Calculated properties

With DD-PBE0 + transition-state theory with r2SCAN prefactors, we obtain for oxygen vacancy (V_O) in a-InGaZnO₄ (168-atom model no. 8) (remark: a learned potential made the glass; not checked against measurements; corrected for the glass's own relaxation; a lower path may be missing) a log10 of the defect diffusivity in cm²/s, charge +2, 100 °C of -20.8, a log10 of the defect diffusivity in cm²/s, charge +2, 200 °C of -16.6, a log10 of the defect diffusivity in cm²/s, charge +2, 300 °C of -13.9 and a log10 of the defect diffusivity in cm²/s, charge +2, 400 °C of -12.1.